In2NiCo5 [#139]; DFT (PBEsol); net magnetic moment: 0.87 μB per atom
D019 Co3Ti [#194], (10-10) face, film thickness 8.7 Å; BEEF-vdW (remark: doubtful); net magnetic moment: 0.71 μB per atom
NiPtCo4 [#191], (11-20) face, film thickness 6.0 Å; hybrid DFT (HSE06) (remark: doubtful: the cells may be in different spin or electronic states, so their differences needn't come from the stated change); net magnetic moment: 1.55 μB per atom
MoO2, slab model of the (111) surface, approximately 8 Å thick, with Se on the outermost O sites; DFT (PBEsol); net magnetic moment: 0.21 μB per atom
Pt6FeV2 [#189]; r2SCAN+rVV10 (remark: not the ground state); net magnetic moment: 0.31 μB per atom
NiAu2 [C2/m]; DFT (LDA); net magnetic moment: 0.07 μB per atom
MnNiCa3O6 [#167]; DFT (r2SCAN) (remark: not the ground state); net magnetic moment: 0.45 μB per atom
HgTi [#123], (101) face, film thickness 14.4 Å; MVS (remark: doubtful); net magnetic moment: 0.64 μB per atom
CoSrNa2O4 [#82]; DFT (PBEsol); net magnetic moment: 0.38 μB per atom
Rh2NdGe2 [#139], (100) face, film thickness 4.1 Å; PBEsol+SOC; net magnetic moment: 0.71 μB per atom
Ni2PtCo3, slab model of the (001) surface, ~10 Å thick; DFT (r2SCAN); net magnetic moment: 1.27 μB per atom
Fe3MgC [#221]; DFT (PBEsol); net magnetic moment: 0.81 μB per atom